Computed values

## InGaZnO₄ quenched into the amorphous state at 270 K ps⁻¹, Zn atom (bonded to 5 O; 3.33 Å from the defect) at an O vacancy holding one H (charge -1; as H on metal; the missing O was bonded to 1 In, 1 Ga and 2 Zn; nearest metals Zn at 1.7 Å, Zn at 1.8 Å, Ga at 1.8 Å, In at 2.6 Å and Zn at 3.3 Å)
LAK on r2SCAN geometries results
remark: such values missed their lab check; a learned potential made the glass; it may ionize in a larger cell; metals trap two of the electrons, and in HSE06 such forms are almost never as stable as charge +1
zinc-67 quadrupolar coupling C_Q: 19.8 MHz

## isolated neutral Sn–Hg diatomic system, lowest electronic state found, relative to the separate atoms
scalar-relativistic CCSD(T) results
remark: not checked against measurements
pair potential V(r) at r = 0.9 Å: 530.5 eV
pair potential V(r) at r = 1 Å: 339.2 eV
pair potential V(r) at r = 1.1 Å: 221.5 eV
pair potential V(r) at r = 1.2 Å: 145.2 eV
pair potential V(r) at r = 1.3 Å: 94.30 eV
pair potential V(r) at r = 1.4 Å: 61.11 eV

## electron-impact cracking of SiCl(NH₂)₃ gas to SiCl(NH₂)₂⁺ + NH₂ + 2e⁻
ωB97M-V//ωB97X-D3(BJ) results
remark: not checked against measurements
0 K thermochemical threshold energy: 10.89 eV

## RuAl (ruthenium aluminide) [Pm3̄m], (310) cleavage, cut between atomic planes 0.94 Å apart, with Ru and Al outermost on both sides
DFT (r2SCAN) results
remark: r2SCAN probably overstates the clean faces' magnetism
largest site magnetic moment with the two halves pulled rigidly apart by 3.6 Å: 1.08 μ_B
maximum atomic moment m_max in the large-separation limit of rigid cleavage: 1.06 μ_B

## monolayer of MoS2, one impact of a neutral 25 eV He atom, incident along the normal, on a line that passes 1.44 Å from S at the top and 1.89 Å from S at the top, slab at 0 K, depths below the host's highest atom, negative above it
r2SCAN molecular dynamics results
remark: one trajectory, not a mean
kinetic energy of the target slab 69.6 fs into the simulation: 0.40 eV

## 4H-SiC [P63mc], interstitial O, 4H polytype, charge -2
DFT (r2SCAN) results
remark: such values missed their lab check; the frozen core may make Si's shifts 10 to 20% too large
ΔE_B(Si 2p) relative to the perfect crystal (initial state, mean of 4 atoms 1.8 Å from the defect centre): -0.74 eV
ΔE_B(Si 2p) relative to the perfect crystal (initial state, mean of 5 atoms 3.6 Å from the defect centre): -0.84 eV

## WO₃ (tungsten trioxide) [P2₁/c], Ge_W center
DFT (r2SCAN) results
number of unpaired electrons per defect of charge +3: 1
number of unpaired electrons per defect of charge +2: 0.0
number of unpaired electrons per defect of charge -2: 0.0
Ge site-projected magnetic moment inside the PAW augmentation sphere, defect charge +3: -0.01 μ_B

## bare W(110), reaction Hf(NMe2)4 → Hf(NMe2)3* + NMe2* (Hf(NMe2)4 = tetrakis(dimethylamido)hafnium) at a full inhibitor layer of ethanol (bound by EtOH → C2H5O* + ½ H2; 6.7 per nm²), less one molecule per cell,, 1.48 nm² cell, gas at 10 Pa
transition-state theory on optB88-vdW//r2SCAN+rVV10 results
remark: not checked against measurements; from a constrained structure, not a true saddle; its electronic state is in doubt; the final products' energy is unknown; the reference layer relaxed to a lower form; with estimated vibrations
log10 of the net rate per site in s⁻¹ at 150 °C, for this reaction in the absence of competing ones: -34.1
log10 of the net rate per site in s⁻¹ at 250 °C, for this reaction in the absence of competing ones: -28.9
log10 of the net rate per site in s⁻¹ at 350 °C, for this reaction in the absence of competing ones: -25.4

## clean TiN(100) surface, MoOCl4 adsorbed on a full inhibitor layer of acetylacetone (enol) (bound by Hacac → C5H7O2* + ½ H2; 3.4 per nm²), less one molecule per cell,, 1.78 nm² cell, gas at 10 Pa
transition-state theory on optB88-vdW//r2SCAN+rVV10 results
remark: not checked against measurements; its electronic state is in doubt; with estimated vibrations
log10 of the equilibrium fractional coverage by the intact molecule at 400 °C, ignoring reactions: 0.0

## complex between the products MoH(O)F₃ and SiF(OSiH₃)₃ of the gas-phase reaction of MoOF₄ with SiH(OSiH₃)₃, singlet; second reactant: a molecular model of a hydride; surface modeled: silica
ωB97M-V//ωB97X-D3(BJ) results
remark: not checked against measurements
H(298 K) − ΣH(free reactants, 298 K): -88.6 kJ/mol

## surface-bound Al(2,4-pentanedionate)Cl₂ on IrAl (110), Al/Ir-terminated, acac: acetylacetonate
detailed balance with unit sticking on rev-vdW-DF2 results
remark: this method missed its lab check on binding energies; some starts fell apart, so it may be short-lived
log10 of the desorption rate constant in s⁻¹ at 200 °C: 1.9
log10 of the desorption rate constant in s⁻¹ at 300 °C: 5.2
log10 of the desorption rate constant in s⁻¹ at 400 °C: 7.5

## wurtzite BeO with Zn on 41.7% of the cation sites, stress-free, one quasi-random Be28Zn20O48 cell
DFT (PBEsol) results
remark: not checked against measurements
longitudinal acoustic velocity along c (open circuit): 8.45 km/s

## Si0.5Ge0.5(100)-(2×1), with one H on each dimer atom, etch step (*Ge)2(*SiH)GeH + HF(g) → (*Ge)(*SiH)GeHF + *GeH (HF breaking the Ge-Ge back bond), 1.22 nm² cell
transition-state theory on r2SCAN+rVV10 results
remark: this method missed its lab check on barriers; one random arrangement of the alloy
log10(rate/s⁻¹) per free site, from the gas at 1 Torr and 25 °C: -20.7
log10(rate/s⁻¹) per free site, from the gas at 1 Torr and 250 °C: -10.5
log10(rate/s⁻¹) per free site, from the gas at 1 Torr and 600 °C: -4.9
log10(k/s⁻¹) from the adsorbed state at 25 °C: -15.2
log10(k/s⁻¹) from the adsorbed state at 250 °C: -3.6

## dried amorphous SiO₂ with 1.4 × 10¹⁴ free OH/cm² and strained, exposed surface Si, reaction MoOCl4 → MoOCl4* (with its Mo=O added across a bond of the surface's Si, which opens), 1.45 nm² cell, gas at 10 Pa
transition-state theory on rev-vdW-DF2//r2SCAN+rVV10 results
remark: this method missed its lab check on sticking probabilities; one patch of a glass that a learned potential made; the slab has a lower form; with estimated vibrations
lg(k/s⁻¹) for the reaction starting from the adsorbed state, 250 °C: 8.4

## gaseous SnHEt3, name: triethylhydridotin
ωB97M-V//ωB97X-D3(BJ) results
change in cation energy upon geometry optimization from the neutral structure: -0.90 eV

## zincblende indium phosphide, Hᵢ center, charge -1, atom: P with 4 In at 2.53 to 2.56 Å, 3.0 Å from the defect
HSE06 ΔSCF on r2SCAN geometries results
remark: such values missed their lab check, which had only other elements; one k-point can split like atoms by about 0.3 eV
P 2p binding energy shift with respect to the pristine bulk: -0.44 eV

## Mo(CO)₆ adsorbate on the clean (111) surface of copper, coverage 1.14 per nm², intact
r2SCAN+rVV10 results
remark: this method missed its lab check; at best metastable, as a reacted form is lower in r2SCAN+rVV10
adsorption energy E_ads (negative = exothermic): -0.46 eV

## isolated neutral Si–Mn diatomic system, lowest electronic state found, relative to the separate atoms
scalar-relativistic LDA results
remark: not checked against measurements
pair potential V(r) at r = 1 Å: 56.68 eV
pair potential V(r) at r = 1.1 Å: 34.24 eV
pair potential V(r) at r = 1.2 Å: 21.03 eV
pair potential V(r) at r = 1.3 Å: 12.42 eV
pair potential V(r) at r = 1.4 Å: 6.821 eV
pair potential V(r) at r = 1.5 Å: 3.060 eV

## Si(100)-(2×1):Cl with one Cl per dimer atom, reaction aniline → NHPh* + H* (by N-H scission, opening one of the surface's Si-Si bonds), 1.18 nm² cell
optB88-vdW//r2SCAN+rVV10 results
remark: r2SCAN+rVV10 missed its lab check on barriers
activation barrier from the adsorbed state: 1.52 eV
apparent barrier (transition state vs. separated reactants): 1.02 eV

## rocksalt-structured AlN with 16.7% of its cation sites taken by Mg and 8.33% by V, stress-free, one quasi-random Al36Mg8V4N48 cell
HSE06 on r2SCAN+rVV10 geometries results
remark: this method missed its lab check
computed VBM–CBM gap (counting any defect levels): 1.50 eV

## one extra H2O molecule (intact or dissociated into two OH groups) in amorphous In-Ga-Zn-O (In:Ga:Zn = 3:1:2), at a site beside a void where it rests at charge 0 as two hydroxyls, with O bonded to Ga at 1.86 Å, Zn at 2.02 Å, and O bonded to In at 2.11 Å, In at 2.33 Å
DD-PBE0 results
remark: a learned potential made the glass; not checked against measurements, and a related check on crystals missed; one site in one model
dissociation energy ΔE_diss (intact molecule → two hydroxyls): -0.74 eV

## adsorbed rhodium cluster of 6 atoms on clean AlN(101̄0), lowest flat-lying form
r2SCAN+rVV10 results
remark: the flat form isn't level
shortest Rh-Rh distance in the cluster: 2.39 angstrom
minimum distance to surface N atoms: 1.98 angstrom
net Bader charge of the cluster: -1.30 e
net spin magnetization of the cluster by Hirshfeld partitioning: 3.8 μ_B
cluster/support interaction energy with the isolated cluster kept at its adsorbed geometry (positive for attraction): 11.30 eV

## gas-phase reaction Mg(acac)2 → Mg(acac) + acac, acac: acetylacetonato
r2SCAN-D4//PBE0-D3(BJ) results
remark: not checked against measurements
bond dissociation enthalpy at 298 K: 513.2 kJ/mol

## MoF₆ adsorbed on an isolated graphene sheet, coverage 0.77 per nm², intact
r2SCAN+rVV10 results
deformation energy of the surface: 0.00 eV
E(adsorbate in adsorbed geometry) − E(relaxed free adsorbate): 0.06 eV
ΔE_int of the deformed adsorbate and slab: -0.67 eV
nonlocal dispersion component of E_ads: -0.20 eV

## amorphous In-Ga-Zn-O (In:Ga:Zn = 5:1:6), O atom (bonded to 2 In and 2 Zn; 3.09 Å from the defect) at an O vacancy (charge 0; the missing O was bonded to 2 In and 2 Zn; nearest metals In at 1.4 Å, Zn at 2.2 Å, Zn at 2.6 Å, Zn at 2.6 Å and In at 2.7 Å)
HSE06 on r2SCAN geometries results
remark: such values missed their lab check; a learned potential made the glass
C_Q(¹⁷O): 2.87 MHz

## a-InGaO (In:Ga = 1:2), O atom (bonded to 1 In and 2 Ga; 3.05 Å from the defect) at interstitial H (charge -1; as a hydroxyl; nearest metals Ga at 2.3 Å, Ga at 2.6 Å, Ga at 2.7 Å, In at 2.8 Å and Ga at 3.1 Å)
HSE06 on r2SCAN geometries results
remark: such values missed their lab check; a learned potential made the glass; metals trap two of the electrons, and in HSE06 such forms are almost never as stable as charge +1; includes a lasting rearrangement of the glass
C_Q(¹⁷O): 5.44 MHz

## amorphous TiO₂ surface with an OH density of 4.1 nm⁻², (1,3-cyclohexadiene)(p-cymene)ruthenium adsorbed, 1.46 nm² cell
HSE06-D3(BJ)//r2SCAN+rVV10 results
remark: not checked against measurements; one patch of a glass that a learned potential made
molecular adsorption energy (negative if bound): -1.56 eV

## gas-phase reaction CH3CH(CH3)CH(CH3)CH3 → 2 CH3CHCH3
r2SCAN-D4//PBE0-D3(BJ) results
remark: not checked against measurements
reaction enthalpy at 298 K: 301.0 kJ/mol

## gas-phase reaction [Zr(OH)4]2 → 2 Zr(OH)4
ωB97M-V//PBE0-D3(BJ) results
remark: not checked against measurements
dissociation enthalpy at 298 K: 136.7 kJ/mol
Gibbs free energy change of the reaction at 298 K and 1 bar: 65 kJ/mol
Gibbs free energy change of the reaction at 500 K and 1 bar: 16 kJ/mol
Gibbs free energy change of the reaction at 700 K and 1 bar: -33 kJ/mol

## α-alumina, Oᵢ center, net spin 1 μB at charge +1 and 0 μB at charge 0
hybrid DFT (HSE06) results
remark: such energies were too low in their lab check
vertical optical emission energy, conduction band to defect, charge +1 before capture: 5.07 eV
vertical absorption energy for exciting a valence band electron to the defect at charge +1: 3.04 eV

## hydroxyl-covered monoclinic HfO₂(1̄11) with OH densities of 2.3 nm⁻² (terminal) and 2.3 nm⁻² (bridging), Xe atom (bonded to Hf of the surface) of reacted XeF2 (split into Xe (on Hf) and 2 × F (on Hf)), coverage 0.76 per nm²
HSE06 ΔSCF on r2SCAN+rVV10 geometries results
remark: its lab check passed, but had no case like this; other products may be lower
Xe 3d5/2 XPS binding energy referred to the vacuum level of the surface before adsorption and calibrated to a single measured peak: 675.66 eV

## amorphous-phase Ga₂O₃, Ga atom (bonded to 4 O at 1.80 to 1.88 Å), defect-free, quenched sample 1
LAK on r2SCAN geometries results
remark: such values missed their lab check; a learned potential made the glass
C_Q (e²qQ/h) of ⁷¹Ga: 16.2 MHz